First-principles data

compound; space group; case; functional; remark; result
the aqueous conversion of [SbCl2(OH)(H2O)] (seesaw, singlet) to [SbCl2(OH)] (trigonal pyramidal, singlet); -; balanced by liquid water; ωB97M-V/SMD//B3LYP-D4 with no outer waters; not checked against measurements; standard Gibbs energy change at 25 °C -3.2 kJ/mol
zinc blende Al0.75Sc0.25N with La on 4.17% of the cation sites; -; stress-free, one quasi-random Al34Sc12La2N48 cell; r2SCAN; not checked against measurements; energy relative to the wurtzite phase 111.3 meV per formula unit
hydroxylated monoclinic HfO2(-111), with 2.3 terminal OH and 2.3 bridging OH per nm²; -; "band of the bend of NH bonded to C and Hf (mixed with the bend of CH bonded to two C; C-C stretch of CH bonded to two C; the higher in wavenumber of 2 such; one mode per cell) at the reacting site after the step OH* + aniline → NHPh* + H2O, 1.3 nm² cell"; rev-vdW-DF2; "not checked against measurements; the product may have lower forms"; infrared intensity (per cell, field normal to the surface) 21 km/mol
gaseous Ru(Me-amd)(CO)2; -; name: dicarbonyl(N,N'-dimethylacetamidinato)ruthenium; ωB97M-V without VV10//ωB97X-D3(BJ); -; dipole moment 4.00 D
reaction of [VO(O2)(H2O)4]⁺ with H2O2 in water to give [VO(H2O2)(O2)(H2O)3]⁺ and H2O; -; ligand, in any protonation state: peroxide; ωB97M-V/SMD//B3LYP-D4 with 12 explicit outer waters; not checked against measurements, and ωB97M-V/SMD's mean absolute error on binding constants is 1.8 log units; "log10 of the equilibrium constant at 25 °C -0.9; standard Gibbs energy of reaction at 25 °C 5.3 kJ/mol"
reaction Mo(acac)3(g) + 9 O2(g) → Mo(s) + 9 CO2(g) + 6 CO(g) + 21/2 H2(g); -; acac: acetylacetonate; rev-vdW-DF2; this method missed its lab check, putting depositions too far uphill; "electronic reaction energy -24.85 eV; reaction free energy with each gas at 1 bar (200 °C) -36.81 eV; reaction free energy with each gas at 1 bar (300 °C) -38.85 eV; reaction free energy with each gas at 1 bar (400 °C) -40.90 eV"
an isolated pair of neutral I and Au atoms; -; lowest electronic state found, classical scattering by the repulsive part of the potential, by centre-of-mass energy; scalar-relativistic r2SCAN; not checked against measurements; "momentum-transfer cross section (at 100 eV) 5.78 Å²; momentum-transfer cross section (at 300 eV) 3.88 Å²; momentum-transfer cross section (at 1000 eV) 2.28 Å²; momentum-transfer cross section (at 3000 eV) 1.28 Å²"
dissociation of TiBr4* into TiBr3* and Br* on the Si-terminated C54 TiSi2(111) surface precovered with 17.6 Ti atoms/nm²; -; 1.36 nm² cell; harmonic transition-state theory on rev-vdW-DF2; "this method missed its lab check on clean surfaces' barriers; the program warned about an electronic state; it may split as it lands; may be too fast, as any rise to the separated fragments isn't counted"; "log10 of the forward rate constant in s⁻¹ (200 °C) 11.2; log10 of the forward rate constant in s⁻¹ (300 °C) 11.5; log10 of the forward rate constant in s⁻¹ (400 °C) 11.6"
amorphous SiO2 surface bearing 4.1 OH groups per nm²; -; "(cyclopentadienyl)trimethoxohafnium adsorbed on a full inhibitor layer of (dimethylamino)trimethylsilane (bound by SiMe3(NMe2) + H* → SiC3H9* + C2H7N; 2.8 per nm²), less one molecule per cell,, 1.45 nm² cell, gas at 10 Pa"; transition-state theory on HSE06-D3(BJ)//r2SCAN+rVV10; "not checked against measurements; one patch of a glass that a learned potential made; the slab has a lower form; with estimated vibrations"; log10 of the equilibrium fractional coverage by the intact molecule, ignoring reactions (250 °C) -7.9
AlN in the B4 (wurtzite) structure; -; (0001) film at -1% biaxial strain, lowest unconstrained path found for polarization reversal in 48 formula units; r2SCAN+rVV10; not checked against measurements; switching barrier 101.4 meV per formula unit
reaction Ni(iPr-amd)2* → Ni(CH3CH(CH2)NC(CH3)NCH(CH3)CH3)(iPr-amd)* + H* on Al/Ni-terminated NiAl(110) precovered with 2.4 CH3 per nm²; -; 1.64 nm² cell, iPr-amd: N,N'-diisopropylacetamidinate; optB88-vdW//rev-vdW-DF2; "the same calculation in rev-vdW-DF2 missed its lab check on clean surfaces' barriers; any barrier to entering the layer is left out"; energy of the transition state relative to the gas-phase reactant -0.59 eV
bare (100)-oriented silicon surface with asymmetric dimers in a primitive (2×2) pattern; -; "C atom (bonded to 3 H and C; C-C 1.53 Å; one of 2 alike) of intact adsorbed GaEt3, coverage 0.85 per nm²"; r2SCAN ΔSCF on r2SCAN+rVV10 geometries; "its lab check passed, but had no case like this; at best metastable, as a reacted form is lower"; core-level C 1s binding energy (from the vacuum level of the adsorbate-free surface, calibrated to one measured line) 288.94 eV
orthorhombic tungsten monoboride; -; r2SCAN structure, axes c < a < b; r2SCAN; -; ballistic conductance per area (across the (111) plane) 1.05 ×10¹⁵ S/m²
otherwise H-covered Ge(001)-2×1, with its top layer of Si; -; "band of the bend of SiH bonded to two Ge (the higher in wavenumber of 2 such; one mode per cell) at the reacting site after the step Cl* + H* → HCl(g) (with both atoms from the first of two neighbouring top atoms that aren't dimerised (SiH-Cl and SiH-H); each site atom also has an outer H), 2.6 nm² cell"; PBEsol; "not checked against measurements; the product may have lower forms; rough, from few k-points"; infrared intensity (per cell, summed over both in-plane directions) 1000 km/mol
gaseous CrI2; -; name: chromium diiodide; ωB97X-D3(BJ); -; "Cr-I distance (center to ligand) 2.504 Å; I-Cr-I angle 146 degrees"
first transition state of Al-O bond breaking in the wet etching of Al2O3 by aqueous H2PO4⁻ (cluster model Al(OH)2(H2O)-OAl(OH)2(H2O)); -; "3 further explicit waters, etchant at 1 mol/L, a path on which the metal first binds the new group; at this point: Al-O forms"; B3LYP-D4/C-PCM; -; "Al-O distance (bond to the leaving group) 1.814 Å; magnitude of the imaginary frequency 116 cm-1; Al-O distance (forming bond) 2.639 Å; angle between the forming bond and the bond to the leaving group 67 degrees"
amorphous InGaZnO4; -; "O atom (neighbours Ga at 1.87 Å (which has 4 O), Ga at 1.92 Å (3 O), In at 2.32 Å (6 O); 2.63 Å from the defect) at interstitial H (charge -1; as H on metal; nearest metals Ga at 1.6 Å, Zn at 2.0 Å, Ga at 2.8 Å, In at 3.0 Å and Ga at 3.3 Å)"; r2SCAN ΔSCF; "not checked against measurements; a learned potential made the glass; usually not the lowest form at this charge; includes a lasting rearrangement of the glass; without the cell's charged background, about 0.2 eV higher per unit of positive charge"; core-level O 1s binding-energy shift (relative to its element's mean in the defect-free film) 0.68 eV
reaction Al(C2H5)2* + ScI3* → Al(C2H5)2I* + ScI2* on the Al/Sc-terminated Al3Sc(111) surface; -; -; RPBE//rev-vdW-DF2; a lower path, on which other bonds change too, may exist; activation barrier from the separately adsorbed reactants 1.30 eV
P adatom defect in free-standing monolayer MoSe2 (2H phase); -; -; r2SCAN+rVV10 with spin–orbit coupling; "the same atoms are lower as another defect; such values missed their lab check"; "transition level above valence band (+1/0) 0.07 eV; transition level below conduction band (+1/0) 1.39 eV; transition level relative to the vacuum level (+1/0) -5.41 eV; transition level above valence band (0/-1) 1.33 eV; transition level below conduction band (0/-1) 0.13 eV; transition level relative to the vacuum level (0/-1) -4.15 eV"
Al(NMe2)3 adsorbed on bare Co(0001); -; coverage 0.68 per nm², intact; r2SCAN+rVV10; "this method missed its lab check; counts from the monomer, though the vapour can be largely dimers"; adsorption energy (negative if bound) -2.63 eV
gallium zinc oxide (amorphous, 1 Ga per 1 Zn); -; "O atom (bonded to 2 Ga and 1 Zn; 3.51 Å from the defect) at interstitial H (charge +1; as a hydroxyl; nearest metals Zn at 2.3 Å, Zn at 2.4 Å, Zn at 2.5 Å, Zn at 2.8 Å and Zn at 3.2 Å)"; HSE06 on r2SCAN geometries; "such values missed their lab check; a learned potential made the glass"; quadrupole coupling C_Q of ¹⁷O 5.82 MHz
an isolated pair of neutral Cr and Te atoms; -; lowest electronic state found, positive if the Te end is positive; scalar-relativistic r2SCAN; -; "dipole moment (0.3 Å apart) 2.01 D; dipole moment (0.35 Å apart) 1.88 D; dipole moment (0.4 Å apart) 0.09 D; dipole moment (0.45 Å apart) -0.87 D; dipole moment (0.5 Å apart) -1.09 D; dipole moment (0.6 Å apart) -0.71 D"
Rh(100) with one Rh atom 3.7 Å below the surface replaced by Ag; -; -; rev-vdW-DF2; -; "height of Ag above the clean surface's top atoms -3.73 Å; displacement of Ag from the lattice site 0.01 Å; distance from Ag to the nearest Rh 2.74 Å; Bader charge of Ag 0.02 e; largest displacement of a host atom 0.06 Å"
Co-site Ni at the Σ11 symmetric tilt grain boundary with (113) boundary plane and [1-10] tilt axis in fluorite CoSi2; -; one solute atom per 0.94 nm²; r2SCAN; not checked against measurements; segregation energy from a substitutional site in bulk CoSi2 (negative if bound) (most stable site) 0.12 eV
wurtzite GaN; P63mc; F on N's site, with the pure elements as reservoirs; r2SCAN with HSE06 band edges; not checked against measurements; "formation energy with Fermi level in mid gap -1.55 eV; most stable charge with Fermi level in mid gap 2 e"
bare TiN(100); -; benzaldehyde adsorbed, 1.16 nm² cell; transition-state theory on r2SCAN+rVV10; not checked against measurements; "Arrhenius activation energy of molecular desorption (250 °C) 2.30 eV; log10 of the prefactor of molecular desorption in s⁻¹ (250 °C) 19.1; log10 of the rate constant of molecular desorption in s⁻¹ (150 °C) -8.3; log10 of the rate constant of molecular desorption in s⁻¹ (250 °C) -3.0; log10 of the rate constant of molecular desorption in s⁻¹ (350 °C) 0.5; log10 of the rate constant of molecular desorption in s⁻¹ (450 °C) 3.0"
AlH3(N(CH3)3)* decomposition to AlH3* and N(CH3)3* over Ni(111); -; -; harmonic transition-state theory on r2SCAN+rVV10//rev-vdW-DF2; "the same calculation in rev-vdW-DF2 missed its lab check on barriers; it probably has a faster way to split; no saddle, and the path may rise further"; "log10 of the forward rate constant in s⁻¹ (200 °C) -4.2; log10 of the forward rate constant in s⁻¹ (300 °C) -1.1; log10 of the forward rate constant in s⁻¹ (400 °C) 1.2; log10 of the backward rate constant in s⁻¹ (300 °C, per site at unit coverages) 5.4; log10 of the reaction probability per collision from the gas (300 °C) 0.0"
gas-phase reaction [Mo(OMe)5]2 → 2 Mo(OMe)5; -; -; ωB97M-V//PBE0-D3(BJ); "not checked against measurements; spin-contaminated; a ground state's spin is unsure"; "dissociation enthalpy at 298 K 140.3 kJ/mol; Gibbs energy of reaction at 298 K and 1 bar 64 kJ/mol; Gibbs energy of reaction at 500 K and 1 bar 13 kJ/mol; Gibbs energy of reaction at 700 K and 1 bar -36 kJ/mol"
gas-phase abstraction Rh(acac)(cod) + OH → Rh(cyclo[CH2CH2CHCHCH2CHCHCH])(acac) + H2O; -; acac: acetylacetonate, cod: 1,5-cyclooctadiene; PBE0-D3(BJ)//ωB97X-D3(BJ); the same calculation in ωB97M-V missed its lab check on transition metals' reaction enthalpies; reaction enthalpy at 298 K -120.3 kJ/mol
a-In–Ga–Zn–O with cation ratio In:Ga:Zn = 1:1:4; -; "In atom (neighbours O at 2.05, 2.06, 2.19, 2.24 and 2.30 Å; nearest metal Zn at 3.06 Å; 4.37 Å from the defect) at an O vacancy (charge +1; the missing O was bonded to 1 Ga and 2 Zn; nearest metals Ga at 1.8 Å, Zn at 2.0 Å, Zn at 2.3 Å, Zn at 3.1 Å and Zn at 3.1 Å)"; r2SCAN; "not checked against measurements; a learned potential made the glass; this method's Ga and In couplings were 30 to 70% too small in two measured radicals; the isotropic part lacks core polarization; this form is never the stable one in HSE06"; "isotropic ¹¹⁵In hyperfine coupling 55.5 MHz; principal ¹¹⁵In hyperfine value (smallest in size) 53.4 MHz; principal ¹¹⁵In hyperfine value (middle in size) 53.6 MHz; principal ¹¹⁵In hyperfine value (largest in size) 59.4 MHz"
H interstitial in amorphous In-Zn-O (In:Zn = 1:1); -; charge -1, with H bonded to Zn at 1.64 Å, In at 1.93 Å, Zn at 2.19 Å, and 2.57 Å from the nearest O; r2SCAN; "a learned potential made the glass; this method's wavenumbers just missed their lab check"; "highest harmonic wavenumber of H 1569 cm-1; Bader charge of H -0.44 e"
3C-silicon carbide; No. 216; Fe at the Si position, in its lowest form at each charge; HSE06; "it may have changed its form; not checked against measurements"; transition level above the valence band top at -1% strain under uniaxial stress along [110] in the most favourable orientation (0/-1) 0.994 eV